Relaxed structures from a DFT study of one Ar atom in amorphous Zr2Al2O7

They can include metastable forms, forms that only their symmetry keeps from distorting, and reference structures, such as a clean host or a free molecule. Many lattices were held, and may come from another functional. Learned potentials proposed many of the starting structures, and made any amorphous part.

A cell of the film with one added Ar (20 Al, 1 Ar, 70 O and 20 Zr atoms), relaxed in r2SCAN+rVV10:
111
Lattice="10.9056 -0.0565 -0.1702 -0.058 10.5838 0.0321 -0.1712 0.032 10.5591" pbc="T T T"
Al 10.189 0.231 0.025
O 9.054 1.987 0.067
Al 7.296 2.362 0.14
O 3.384 5.114 0.122
O 0.7 9.895 0.115
O 5.864 6.31 0.182
O 0.129 7.472 0.41
O 0.763 4.451 0.54
Zr 10.044 5.782 0.528
Al 2.415 10.284 0.488
O 3.999 9.246 0.611
Zr 10.719 2.793 1.03
O 6.327 3.635 1.038
O 8.415 6.945 1.024
O 8.839 10.094 1.055
Zr 6.787 9.993 1.2
O 2.811 1.239 1.388
O 2.593 7.1 1.506
Zr 4.775 2.091 1.59
Al 6.105 5.28 1.591
O 7.28 1.524 1.833
O 9.399 4.127 1.834
Zr 2.319 5.073 1.934
O 0.034 0.921 1.975
O 6.159 8.231 2.163
O 5.161 0.206 2.339
Al 4.047 9.38 2.407
O 2.244 9.689 2.387
O 3.385 3.329 2.521
O 4.681 5.609 2.591
O 0.363 6.001 2.555
Zr 1.025 8.043 2.601
Al 9.511 10.496 2.706
O 10.155 8.819 2.837
O 0.87 3.301 2.931
Zr 8.284 7.758 2.853
O 7.068 5.919 2.994
Zr 1.958 1.468 3.254
O 7.858 9.8 3.257
Al 5.511 7.06 3.537
Zr 7.558 2.367 3.592
O 5.475 2.68 3.628
O 9.334 1.279 3.836
Zr 10.398 4.576 3.817
O 4.18 8.29 3.769
O 2.617 5.561 3.925
O 9.381 6.516 4.164
O 8.422 4.024 4.435
Zr 4.16 4.271 4.375
O 1.272 7.794 4.548
O 3.388 0.344 4.552
O 7.008 7.775 4.653
O 0.859 0.575 4.786
O 2.655 2.747 4.993
O 5.493 5.856 5.048
O 7.01 1.186 5.073
O 10.789 3.063 5.189
Zr 7.636 5.749 5.159
Al 10.368 1.368 5.332
Al 3.798 9.121 5.324
Zr 7.338 9.751 5.309
Al 2.244 6.484 5.468
Zr 4.989 1.435 5.562
O 0.616 5.429 5.564
O 9.404 9.156 5.677
O 5.359 9.877 5.718
Zr 10.606 7.497 5.94
O 5.232 3.429 6.014
Al 2.175 0.587 6.086
O 3.811 7.501 6.163
O 3.129 5.026 6.28
Zr 1.521 3.699 6.459
O 9.059 6.298 6.643
O 2.517 9.54 6.57
O 9.296 0.936 6.674
O 7.124 4.727 6.99
O 1.477 7.242 6.963
O 3.547 1.299 7.054
O 0.982 1.568 7.108
Zr 4.973 5.925 7.159
O 7.514 9.465 7.347
O 5.944 1.525 7.526
Al 9.27 9.793 7.463
Al 6.153 3.3 7.631
Al 2.848 8.158 7.703
O 9.795 3.77 7.768
Al 8.648 5.098 7.862
O 10.444 8.527 7.936
O 6.415 7.053 8.175
O 4.941 4.333 8.443
Al 6.296 8.803 8.373
O 4.634 9.341 8.415
Zr 9.147 2.055 8.46
O 2.181 3.409 8.481
O 3.72 6.71 8.528
Zr 4.531 0.733 8.807
Al 1.527 1.786 8.793
Ar 0.624 5.726 8.816
O 9.315 0.03 8.995
O 7.375 3.022 8.981
O 2.548 0.511 9.389
O 2.163 8.332 9.383
Al 3.569 3.963 9.451
O 8.508 5.799 9.46
Al 0.45 8.517 9.613
O 0.128 1.915 9.852
Al 7.18 6.962 10.005
O 6.862 8.748 10.045
O 4.146 2.469 10.147
O 6.074 0.892 10.315
Zr 3.716 7.231 10.472

A cell of the film with one added Ar (20 Al, 1 Ar, 70 O and 20 Zr atoms), relaxed in r2SCAN+rVV10:
111
Lattice="10.9056 -0.0565 -0.1702 -0.058 10.5838 0.0321 -0.1712 0.032 10.5591" pbc="T T T"
O 3.338 4.993 0.085
O 6.042 6.283 0.188
Zr 4.013 6.959 0.19
Al 2.334 9.436 0.198
Al 7.129 7.569 0.414
O 6.207 3.719 0.458
Zr 9.952 5.513 0.493
O 0.53 4.043 0.65
O 4.064 8.972 0.772
O 8.748 7.179 1.026
O 9.23 0.016 1.102
O 2.287 6.9 1.336
Zr 6.988 10.378 1.266
Zr 5.001 2.105 1.435
Zr 10.384 2.463 1.403
Al 6.11 5.082 1.664
O 3.292 0.971 1.813
Zr 2.075 4.882 1.783
O 7.305 1.749 1.939
O 6.597 8.343 1.936
O 2.057 9.443 2.042
O 9.232 4.022 2.121
O 4.674 5.982 2.238
O 3.373 3.389 2.348
O 5.461 0.204 2.432
O 0.401 0.868 2.458
O 0.177 6.01 2.487
Al 3.853 9.822 2.478
Zr 1.237 7.858 2.822
O 5.805 3.602 2.931
O 7.128 5.985 2.908
Zr 8.476 7.839 2.949
O 10.359 8.797 2.91
Al 9.762 10.517 2.875
O 0.829 3.374 3.105
O 8.092 9.893 3.299
Zr 2.128 1.546 3.361
Al 5.515 7.157 3.367
O 4.165 8.346 3.596
Zr 7.459 2.546 3.73
O 9.437 1.581 3.772
O 2.63 5.611 3.756
Zr 10.339 4.592 3.889
O 3.303 0.013 4.242
Zr 4.179 4.26 4.179
O 9.345 6.58 4.296
O 6.903 7.852 4.466
O 8.412 4.115 4.69
O 6.707 1.096 4.842
O 3.275 2.54 4.756
O 1.601 7.994 4.808
O 5.385 5.887 4.9
O 0.955 0.829 5.236
Zr 7.537 5.904 5.222
Al 3.468 9.013 5.214
Al 10.391 1.691 5.295
Al 2.359 6.386 5.343
Zr 7.094 9.735 5.269
O 0.629 5.766 5.386
O 5.564 3.23 5.574
O 9.172 9.045 5.632
Zr 4.656 1.262 5.657
O 0.008 3.408 5.703
O 5.1 9.782 5.734
Zr 10.54 7.48 5.97
O 3.615 7.44 6.22
O 3.015 4.97 6.277
O 9.352 1.082 6.579
O 9.108 6.118 6.725
Al 1.747 0.473 6.798
O 2.416 9.457 6.785
O 6.944 4.89 6.956
Zr 4.945 5.906 7.086
O 3.272 1.295 7.197
Zr 0.964 4.582 7.18
Al 6.173 3.211 7.283
O 6.291 7.371 7.283
O 7.432 9.802 7.292
Al 9.245 9.937 7.273
O 5.694 1.504 7.512
O 0.963 6.661 7.61
O 10.671 8.807 7.596
O 0.724 1.407 7.933
Al 8.535 4.845 7.905
Al 3.265 8.269 7.878
O 10.126 3.986 8.01
O 4.918 4.112 8.248
Al 6.317 8.842 8.242
O 7.682 3.024 8.278
O 4.633 9.357 8.394
Zr 9.685 1.994 8.486
O 1.974 3.568 8.636
O 4.026 6.723 8.658
O 9.31 0.026 8.927
Zr 4.463 0.705 8.918
Ar 8.624 7.648 8.859
Al 0.592 7.871 9.08
Al 3.56 3.965 9.337
Al 1.76 1.845 9.391
O 2.316 8.194 9.416
O 2.514 0.228 9.592
O 8.238 5.063 9.692
Al 7.445 3.482 10.036
O -0.043 6.549 10.03
O 6.738 9.034 10.002
O 3.593 2.371 10.092
O 0.226 1.541 10.383
O 8.854 2.516 10.393
Al 10.196 10.431 10.412
O 5.772 0.986 10.453
O 0.359 9.157 10.483

A cell of the film with one added Ar (20 Al, 1 Ar, 70 O and 20 Zr atoms), relaxed in r2SCAN+rVV10:
111
Lattice="10.9056 -0.0565 -0.1702 -0.058 10.5838 0.0321 -0.1712 0.032 10.5591" pbc="T T T"
O 9.044 2.919 -0.094
O 3.605 4.997 0.25
Zr 4.053 7.052 0.15
Al 7.41 7.201 0.185
Zr 9.919 5.374 0.263
Al 2.228 9.395 0.253
O 6.146 3.73 0.444
O 5.946 6.249 0.384
O 0.663 4.004 0.599
O 4.076 9.022 0.753
O 9.24 -0.01 1.074
O 8.981 7.091 1.065
O 2.314 6.891 1.236
Zr 7.031 10.151 1.196
Zr 10.546 2.434 1.312
O 7.361 1.779 1.634
Zr 4.964 2.013 1.555
Zr 2.149 4.883 1.795
Al 6.09 5.044 1.799
O 3.31 0.926 1.877
O 6.691 8.19 1.877
O 2.077 9.338 2.09
O 9.267 3.863 2.204
O 0.198 5.946 2.322
O 5.534 0.119 2.362
O 0.488 0.857 2.42
O 3.397 3.356 2.44
Al 3.862 9.801 2.48
O 4.695 5.849 2.555
Al 9.865 10.47 2.826
O 5.882 3.513 2.939
O 7.215 5.929 2.933
Zr 1.305 7.721 2.888
Zr 8.567 7.8 2.879
O 10.448 8.75 2.903
O 0.88 3.364 3.092
O 8.148 9.863 3.17
Zr 2.166 1.615 3.414
Al 5.643 7.195 3.401
Zr 7.707 2.603 3.473
O 4.271 8.359 3.594
O 9.481 1.47 3.751
Zr 10.421 4.62 3.831
O 2.453 5.755 3.767
O 3.403 0.028 4.245
O 9.433 6.588 4.248
Zr 4.198 4.4 4.272
O 7.077 7.898 4.505
O 6.797 1.208 4.639
O 8.461 4.095 4.618
O 3.355 2.544 4.813
O 1.562 8.032 4.902
O 5.547 6 4.962
Zr 7.618 5.824 5.135
O 0.992 1.014 5.188
Al 3.731 9.062 5.219
Zr 7.34 9.852 5.187
Al 10.325 1.721 5.325
Zr 4.875 1.31 5.445
O 0.557 5.747 5.485
O 9.509 9.435 5.514
O 5.593 3.304 5.607
O 10.704 3.426 5.553
Al 2.268 6.43 5.563
O 5.344 9.833 5.64
Zr 10.56 7.684 5.889
O 3.354 5.075 6.064
O 3.737 7.532 6.268
O 9.179 1.296 6.585
Al 1.765 0.441 6.653
O 9.164 6.265 6.658
O 2.789 9.673 6.74
O 6.965 4.841 6.928
Zr 5.011 5.923 7.079
O 7.603 9.675 7.177
Al 6.143 3.199 7.349
Zr 0.029 4.799 7.347
Al 9.445 10.104 7.339
O 5.284 1.542 7.395
O 1.118 6.929 7.4
O 2.661 1.571 7.714
O 6.702 7.157 7.674
O 0.416 0.268 7.765
O 10.173 8.475 7.777
Al 3.405 8.372 7.904
Al 8.051 5.779 8.007
O 0.352 2.913 8.245
O 9.259 4.351 8.155
O 4.991 4.229 8.291
Al 6.542 8.84 8.288
O 4.836 9.414 8.447
Zr 9.353 2.234 8.5
Ar 2.27 4.606 8.544
O 7.265 2.643 8.615
O 4.176 6.858 8.675
O 9.033 0.187 8.945
Al 1.267 1.426 8.919
Zr 4.229 0.758 8.963
Al 0.536 7.841 9.011
O 2.301 8.268 9.358
O 8.018 5.935 9.732
O -0.04 6.296 9.671
O 2.404 0.301 9.821
Al 4.551 4.039 9.937
O 7.059 8.823 9.993
O 3.933 2.43 10.214
O 5.961 0.953 10.339
O 0.037 1.425 10.269
Al 10.048 10.347 10.274
Al 7.14 2.479 10.417
O 0.267 9.08 10.441

A cell of the film with one added Ar (20 Al, 1 Ar, 70 O and 20 Zr atoms), relaxed in r2SCAN+rVV10:
111
Lattice="10.9056 -0.0565 -0.1702 -0.058 10.5838 0.0321 -0.1712 0.032 10.5591" pbc="T T T"
O 9.126 2.745 -0.114
Zr 3.944 7.079 -0.001
Al 7.536 7.259 0.075
O 3.455 5.045 0.167
Al 2.287 9.501 0.164
O 6.117 3.654 0.501
Zr 9.874 5.605 0.478
O 0.529 4.104 0.716
O 4.046 9.041 0.704
O 9.243 7.632 0.831
O 9.271 0.013 1.099
Al 6.208 5.273 1.149
Zr 7.078 10.134 1.109
Zr 10.472 2.48 1.433
O 2.377 6.892 1.37
Zr 4.976 2.027 1.514
O 7.414 1.735 1.645
O 7.832 5.846 1.575
O 6.838 8.203 1.618
Zr 2.078 4.894 1.794
O 3.282 0.955 1.866
O 2.011 9.429 1.987
O 5.534 0.059 2.255
O 3.383 3.412 2.316
O 0.434 0.857 2.449
O 9.228 3.722 2.442
O 5.104 5.772 2.434
Al 3.824 9.834 2.406
O 0.124 6.027 2.52
Zr 8.544 7.683 2.749
Zr 1.265 7.829 2.816
Al 9.809 10.398 2.837
O 10.386 8.732 3.12
O 0.865 3.378 3.177
O 8.06 9.747 3.16
O 5.642 2.845 3.254
Zr 2.084 1.558 3.454
O 4.009 8.361 3.54
Zr 7.748 2.357 3.551
Al 5.216 7.098 3.599
O 9.434 1.187 3.838
O 2.677 5.644 3.76
Ar 7.195 4.847 3.972
Zr 4.262 4.2 4.14
Zr 10.423 4.531 4.063
O 3.278 0.06 4.249
O 6.789 7.735 4.22
O 9.232 6.475 4.385
O 3.225 2.608 4.804
O 1.61 8.035 4.803
O 6.782 1.133 4.87
O 9.021 3.302 4.973
O 5.139 5.973 5.008
Zr 7.006 9.761 5.096
O 0.889 0.953 5.242
Al 3.371 9.088 5.215
Al 10.26 1.876 5.329
Al 2.365 6.409 5.359
O 0.617 5.861 5.465
Zr 4.716 1.392 5.617
O 5.068 9.809 5.636
O 8.823 8.734 5.725
O 5.394 3.421 5.796
O 0.383 3.446 5.896
Zr 7.647 6.633 5.87
Zr 10.628 7.627 5.925
O 3.583 7.53 6.197
O 2.934 5.049 6.411
O 9.389 1.062 6.65
Al 1.716 0.609 6.772
O 2.292 9.536 6.772
O 7.046 4.964 6.975
O 9.253 6.314 6.996
Zr 4.81 5.803 7.055
O 3.311 1.305 7.167
O 6.305 7.425 7.178
O 7.283 9.905 7.196
Zr 0.966 4.719 7.338
Al 6.213 3.282 7.411
Al 9.054 9.975 7.367
O 5.717 1.559 7.486
O 1.076 6.923 7.561
O 10.438 8.832 7.647
Al 3.112 8.281 7.817
O 0.738 1.485 7.974
O 10.045 4.086 8.102
Al 8.481 4.976 8.133
Al 6.297 8.87 8.187
O 4.917 4.167 8.335
O 4.593 9.332 8.381
Zr 9.712 2.087 8.499
O 3.876 6.736 8.534
O 7.593 3.112 8.555
Zr 4.461 0.718 8.847
O 1.977 3.636 8.766
O 9.151 0.151 8.985
Al 0.477 7.92 9.082
Al 1.766 1.879 9.421
Al 3.599 3.962 9.448
O 2.259 8.246 9.42
O 2.518 0.263 9.558
O 8.174 5.883 9.597
O 7.04 8.852 9.772
O -0.006 6.484 9.95
O 3.627 2.331 10.104
O 6.034 1.085 10.229
O 0.217 1.552 10.376
Al 7.197 2.584 10.392
O 0.337 9.217 10.418
Al 10.151 10.451 10.367
O 5.715 6.51 10.463

A cell of the film with one added Ar (20 Al, 1 Ar, 70 O and 20 Zr atoms), relaxed in r2SCAN+rVV10:
111
Lattice="10.9056 -0.0565 -0.1702 -0.058 10.5838 0.0321 -0.1712 0.032 10.5591" pbc="T T T"
Zr 10.094 5.346 0.049
Al 2.249 9.451 0.045
Al 7.383 2.768 0.061
O 9.107 3.245 0.186
O 4.155 9.316 0.328
O 6.178 3.894 0.618
O 0.754 4.053 0.727
O 6.121 6.506 0.725
O 7.86 8.681 0.872
O 8.811 6.447 1.134
O 2.921 7.178 1.233
O 9.429 0.512 1.264
Zr 7.226 10.53 1.28
Zr 5.018 2.209 1.532
Zr 10.605 2.506 1.478
O 0.59 6.418 1.532
Zr 2.367 5.163 1.579
O 2.101 9.528 1.825
O 7.274 1.956 1.87
Al 6.222 5.127 1.918
O 3.503 0.946 2.127
Al 3.919 9.788 2.12
O 3.375 3.427 2.324
O 5.57 10.471 2.311
O 4.663 5.749 2.539
O 0.521 0.882 2.685
Zr 8.394 7.747 2.659
Zr 1.388 7.877 2.667
O 9.345 3.271 2.812
O 10.339 8.735 2.759
Al 9.864 10.522 3.037
O 5.85 3.54 3.113
O 7.423 5.791 3.143
O 0.978 3.364 3.24
O 8.151 9.904 3.204
Zr 2.226 1.706 3.477
Ar 10.168 5.776 3.491
O 3.719 8.488 3.491
Al 4.925 7.128 3.632
O 6.392 8.093 3.598
O 2.481 5.809 3.656
Zr 7.562 2.591 3.91
Zr 4.139 4.329 4.163
O 9.444 1.376 4.348
Zr 10.543 3.368 4.621
O 6.669 0.94 4.73
O 1.095 7.666 4.721
O 2.99 0.188 4.828
O 3.565 2.524 4.789
O 8.604 7.703 4.824
O 5.448 5.828 4.861
O 8.473 4.038 5.037
Zr 7.033 9.523 4.975
Zr 7.559 5.915 5.207
Al 3.414 9.083 5.224
O 0.929 1.57 5.285
Al 2.086 6.224 5.424
O 5.093 9.696 5.584
O 0.768 4.9 5.655
O 9.868 9.799 5.748
Zr 4.83 1.261 5.802
O 5.832 3.133 5.75
O 3.542 7.425 5.923
Zr 10.479 7.884 5.924
Al 10.262 0.996 5.955
O 3.292 4.936 6.001
Al 1.917 0.484 6.395
O 9.432 6.114 6.604
O 6.332 7.266 6.603
O 2.054 9.312 6.584
O 10.395 2.994 6.74
Zr 4.891 5.76 6.934
O 8.807 1.088 6.983
O 6.999 4.891 7.142
O 1.327 6.813 7.134
O 7.36 9.476 7.065
O 3.132 1.274 7.434
Al 6.209 3.176 7.535
O 0.523 0.767 7.606
Al 2.841 8.056 7.621
Al 8.935 9.955 7.632
O 5.619 1.423 7.673
Zr 0.542 4.859 7.69
Al 5.983 8.588 7.729
Al 8.473 5.442 7.919
O 10.089 8.543 7.884
O 4.362 9.341 8.043
O 4.807 4.089 8.208
O 3.947 6.773 8.371
Zr 9.356 2.248 8.508
O 1.841 3.45 8.637
O 9.709 4.34 8.605
Al 1.505 1.631 8.832
O 7.44 2.882 8.805
Zr 4.4 0.519 9.088
O 8.88 0.082 9.236
Al 0.356 7.992 9.203
Al 3.502 3.823 9.342
O 8.338 6.359 9.332
O 2.106 8.29 9.253
O 0.236 6.264 9.374
O 6.15 8.061 9.376
O 2.387 0.399 9.711
O 0.038 1.629 10.074
O 3.903 2.374 10.23
Al 10.153 -0.016 10.396
O 6.099 1.148 10.402
O 3.347 5.185 10.43
Zr 4.235 7.216 10.362
Al 7.337 7.261 10.434
O 0.197 9.216 10.509

A cell of the film (20 Al, 70 O and 20 Zr atoms), relaxed in r2SCAN+rVV10:
110
Lattice="10.9056 -0.0565 -0.1702 -0.058 10.5838 0.0321 -0.1712 0.032 10.5591" pbc="T T T"
Al 10.29 0.171 -0.008
O 9.067 2.102 0.045
Al 7.302 2.389 0.102
O 3.408 5.11 0.162
O 5.858 6.361 0.212
O 0.699 9.68 0.182
O 0.746 4.429 0.484
Zr 10.03 5.755 0.47
Al 2.417 10.231 0.542
O 4.016 9.244 0.602
O 6.308 3.651 0.993
O 8.485 7.074 0.998
O 8.882 10.166 1.026
Zr 10.722 2.782 1.059
Zr 6.829 10.026 1.18
O 2.807 1.231 1.411
O 2.504 7.112 1.466
Zr 4.757 2.103 1.573
Al 6.068 5.281 1.585
O 7.296 1.55 1.803
O 9.394 4.089 1.901
Zr 2.269 5.078 1.911
O 0.105 0.901 1.983
O 6.019 8.312 2.179
O 5.183 0.238 2.333
Al 4.208 9.312 2.389
O 2.333 9.671 2.422
O 3.357 3.341 2.524
O 0.301 6.097 2.482
O 4.663 5.621 2.609
Al 9.562 10.482 2.681
Zr 1.165 8.053 2.812
O 10.241 8.8 2.79
O 0.875 3.349 2.943
Zr 8.344 7.733 2.869
O 7.07 5.955 2.951
O 7.907 9.759 3.213
Zr 1.982 1.476 3.283
Zr 7.54 2.39 3.56
O 5.465 2.72 3.6
Al 5.5 7.058 3.55
O 9.324 1.284 3.784
Zr 10.376 4.585 3.804
O 4.117 8.252 3.8
O 2.567 5.618 3.921
O 9.383 6.523 4.207
O 8.4 4.042 4.446
Zr 4.115 4.276 4.376
O 3.351 0.345 4.607
O 6.996 7.771 4.629
O 1.29 7.833 4.742
O 0.836 0.587 4.819
O 6.977 1.165 5.01
O 2.624 2.772 5.007
O 5.496 5.852 5.059
O 10.749 3.081 5.202
Zr 7.632 5.757 5.187
Al 10.321 1.39 5.282
Al 3.758 9.107 5.345
Zr 7.32 9.74 5.277
Zr 4.96 1.423 5.575
O 0.594 5.437 5.575
Al 2.223 6.439 5.559
O 9.368 9.169 5.634
O 5.336 9.852 5.705
O 5.234 3.417 5.999
Zr 10.602 7.494 6.044
Al 2.126 0.566 6.144
O 3.762 7.469 6.19
O 3.127 4.992 6.287
Zr 1.46 3.723 6.516
O 2.472 9.499 6.604
O 9.27 1.013 6.651
O 9.031 6.338 6.711
O 7.147 4.711 6.992
O 3.503 1.291 7.087
O 0.962 1.596 7.174
Zr 4.99 5.902 7.179
O 1.431 7.079 7.163
O 7.519 9.501 7.325
Al 9.265 9.885 7.408
O 5.9 1.498 7.51
Al 6.163 3.268 7.602
Al 2.849 8.096 7.712
O 10.554 8.725 7.799
O 9.932 3.89 7.898
Al 8.653 5.109 7.917
O 6.42 7.069 8.162
O 4.959 4.302 8.444
Al 6.314 8.822 8.355
O 4.654 9.343 8.392
Zr 9.247 2.109 8.47
O 2.134 3.47 8.523
O 3.748 6.665 8.552
Zr 4.508 0.708 8.822
Al 1.569 1.807 8.842
O 7.412 2.971 8.904
O 9.348 0.073 8.974
O 2.524 0.481 9.436
O 2.259 8.379 9.373
Al 0.538 8.475 9.45
Al 3.56 3.99 9.451
O 8.348 5.689 9.533
O 0.175 1.828 9.924
Al 7.17 6.987 10.021
O 6.873 8.779 10.033
O 4.097 2.47 10.136
O -0.065 7.079 10.21
O 6.07 0.916 10.308
Zr 3.696 7.236 10.48

A cell of the film (20 Al, 70 O and 20 Zr atoms), relaxed in r2SCAN+rVV10:
110
Lattice="10.9056 -0.0565 -0.1702 -0.058 10.5838 0.0321 -0.1712 0.032 10.5591" pbc="T T T"
Al 7.371 2.56 -0.083
O 9.124 2.977 -0.026
O 5.878 6.453 0.007
Zr 3.932 7.027 0.022
Al 7.482 7.309 0.045
O 3.421 5.005 0.191
Al 2.282 9.463 0.151
O 6.096 3.673 0.5
Zr 9.813 5.522 0.497
O 0.553 4.112 0.731
O 4.043 9.032 0.674
O 9.164 7.601 0.785
O 9.27 0.138 1.106
Zr 7.052 10.178 1.131
Al 6.247 5.246 1.263
O 2.344 6.881 1.381
Zr 4.961 2.052 1.505
Zr 10.524 2.482 1.455
O 6.82 8.236 1.613
O 7.365 1.784 1.683
Zr 2.076 4.877 1.849
O 7.849 5.784 1.787
O 3.283 0.948 1.861
O 2.038 9.431 1.986
O 5.52 0.084 2.275
O 3.373 3.368 2.364
Al 3.835 9.819 2.415
O 0.424 0.871 2.542
O 9.224 3.652 2.475
O 5.097 5.748 2.487
O 0.061 6.025 2.53
Zr 8.54 7.715 2.696
Zr 1.2 7.872 2.788
Al 9.754 10.494 2.899
O 10.359 8.798 2.964
O 8.052 9.805 3.138
O 5.713 3.078 3.185
O 0.868 3.416 3.184
Zr 2.13 1.572 3.448
O 4.074 8.329 3.544
Zr 7.654 2.564 3.577
Al 5.281 7.066 3.627
O 2.743 5.623 3.78
O 9.4 1.373 3.936
Zr 10.233 4.647 3.989
O 3.307 0.017 4.236
Zr 4.284 4.181 4.188
O 6.865 7.698 4.239
O 9.254 6.611 4.362
O 8.198 4.259 4.697
O 6.758 1.133 4.803
O 3.273 2.548 4.827
O 1.576 8.001 4.771
O 5.394 5.827 5.005
Zr 7.101 9.759 5.08
Al 3.427 9.038 5.198
O 0.976 0.905 5.288
Al 2.322 6.374 5.34
Al 10.368 1.688 5.409
O 0.588 5.811 5.429
Zr 7.55 6.074 5.512
O 10.778 3.406 5.615
O 9.23 9.233 5.561
O 5.126 9.753 5.636
Zr 4.732 1.306 5.662
O 5.414 3.332 5.856
Zr 10.54 7.658 5.936
O 3.597 7.439 6.156
O 2.91 4.989 6.373
O 9.28 1.189 6.692
Al 1.754 0.523 6.837
O 2.327 9.453 6.767
O 9.06 6.445 6.871
Zr 4.855 5.708 7.099
O 6.316 7.2 7.137
O 7.386 9.696 7.13
O 3.316 1.254 7.219
O 7.079 4.775 7.152
Zr 0.901 4.674 7.264
Al 9.126 10.018 7.322
O 5.713 1.408 7.514
Al 6.23 3.152 7.5
O 0.94 6.771 7.596
O 10.43 8.787 7.706
Al 3.165 8.214 7.809
O 0.703 1.495 7.914
O 9.959 4.179 8.089
Al 8.528 5.267 8.107
Al 6.323 8.697 8.083
O 4.623 9.239 8.332
O 4.897 4.069 8.37
O 3.876 6.655 8.547
Zr 9.587 2.16 8.562
O 7.538 2.748 8.664
O 1.932 3.634 8.726
Zr 4.459 0.611 8.891
O 9.18 0.16 8.972
Al 0.449 7.866 9.117
Al 1.733 1.86 9.377
O 2.24 8.188 9.393
O 2.462 0.217 9.515
Al 3.548 3.928 9.455
O 8.094 5.896 9.656
O 6.983 8.846 9.716
O -0.101 6.465 9.99
O 3.566 2.293 10.107
O 5.96 1.076 10.311
O 0.191 1.568 10.371
Al 10.147 10.446 10.373
O 0.326 9.188 10.461

A cell of the film with one added Ar (20 Al, 1 Ar, 70 O and 20 Zr atoms), relaxed in r2SCAN+rVV10:
111
Lattice="10.7148 -0.112 -0.1172 -0.1106 10.9551 0.1812 -0.1167 0.1838 10.5795" pbc="T T T"
O 9.438 2.388 0.048
O 4.953 0.808 0.142
O 8.874 7.228 0.172
O 7.806 10.572 0.197
Zr 9.878 0.261 0.415
O 1.428 7.562 0.487
O 6.876 5.351 0.558
O 9.435 4.961 0.851
Zr 3.056 0.322 0.983
O 3.651 9.02 0.999
O 0.854 3.26 1.336
O 2.768 5.219 1.273
Al 5.298 5.034 1.357
Al 8.171 6.158 1.499
O 7.562 2.973 1.591
O 0.96 10.951 1.588
O 4.778 6.66 1.67
Zr 5.543 8.511 1.828
O 9.581 9.406 1.95
Zr 9.614 3.276 2.116
Zr 2.785 7.12 2.144
O 9.788 1.17 2.273
O 3.241 2.289 2.327
O 7.419 7.548 2.443
Zr 2.16 3.936 2.793
Ar -0.089 6.822 2.755
Al 0.491 9.762 2.77
O 5.26 4.219 2.89
O 6.442 9.896 2.949
O 8.157 5.064 3.073
O 1.791 8.703 3.245
O 3.212 10.88 3.2
O 5.682 1.457 3.548
Zr 6.785 3.185 3.462
O 0.204 4.313 3.536
Zr 8.349 9.056 3.544
O 4.257 8.108 3.629
Al 3.894 1.452 3.736
O 2.452 5.869 3.776
Al 9.572 0.921 4.007
O 8.969 2.649 4.08
Al 3.115 9.454 4.243
O 10.49 10.189 4.19
O 8.151 -0.006 4.313
Al 6.207 10.901 4.44
Al 8.19 5.948 4.57
O 1.914 2.916 4.71
O 9.091 7.48 4.708
O 6.52 6.13 5.139
O 4.655 10.033 5.081
O 7.098 8.869 5.303
Zr 0.005 3.58 5.389
O 10.568 1.176 5.526
O 3.797 1.499 5.507
Zr 5.349 7.832 5.466
O 6.846 3.414 5.571
Al 2.357 6.034 5.567
O 9.327 5.235 5.754
O 3.854 4.808 5.86
O 2.132 9.819 5.852
O 6.418 0.608 6.004
Al 0.446 10.508 5.95
O 1.06 7.317 6.074
O 3.445 7.42 6.149
Al 10.054 7.293 6.223
O 1.342 4.751 6.331
Zr 2.881 3.114 6.617
Zr 5.709 4.822 6.629
O 9.867 9.154 6.691
Al 2.233 8.375 7.045
Zr 7.534 9.914 7.028
Zr 4.389 10.951 7.02
O 9.297 3.001 7.05
O 5.532 9.131 7.103
Zr 7.198 2.175 7.241
Al 10.267 1.45 7.409
O 8.662 0.625 7.51
O 5.183 2.945 7.464
Al 9.054 4.855 7.494
O 5.607 6.614 7.521
O 1.112 2.547 7.704
O 0.676 10.965 7.725
O 9.635 6.63 7.844
O 3.354 1.305 7.994
O 7.359 4.457 8.03
O 6.059 0.222 8.324
O 3.453 9.202 8.274
O 3.201 4.165 8.523
O 7.537 8.643 8.501
Al -0.113 9.559 8.455
O 1.123 8.302 8.578
Al 1.789 0.97 8.811
Zr 5.237 8.052 8.808
O 9.642 4.552 9.135
O 0.032 1.327 9.417
Zr 4.37 2.696 9.409
O 6.737 2.372 9.476
O 3.556 7.081 9.628
O 1.241 5.31 9.737
Zr 10.478 6.603 9.81
O 9.719 9.626 9.778
Zr 0.493 3.378 9.942
Al 3.034 5.377 9.948
Al 6.415 0.667 9.993
Al 2.451 8.727 9.952
O 2.064 10.511 10.008
O 2.399 2.129 10.185
Zr 7.835 4.02 10.188
Al 8.048 8.965 10.183
O 4.538 4.373 10.536
O 6.199 8.657 10.548
